Calculated properties

According to DFT (PBEsol), Au substituting for Co (site 1 of 2) in Co3NiSi8 (Cmmm) (1 in 6) has a near-Fermi-level density of states (DOS, window half-width ≈ 0.4 eV) of 0.206 states/eV per atom.
According to DFT (PBE), a (100)-oriented monoclinic ordered Sc₀.₈In₀.₂N surface (C2/m) (film thickness 18.4 Å) has a work function Φ of 3.0 eV.
According to HSE06@PBE, a freestanding sheet of orthorhombic Sb₂Te₃ (Pnma) (thickness of 3 layers) has a calculated E_g (direct) of 0.824 eV.
At the MACE-MPA-0 (machine-learned potential) level, In5GaAs6 (Cm) shows a mean atomic volume of 29 A^3/atom.